| compound | symmetry | functional | unit cell dimension a [Å] | c [Å] | mass density [g cm⁻³] | average nearest-neighbour interatomic distance [Å] |
|---|---|---|---|---|---|---|
| Hf3TiO8 | P-4m2 | GGA-PBE | 3.557 | 10.52 | 8.871 | 2.027 |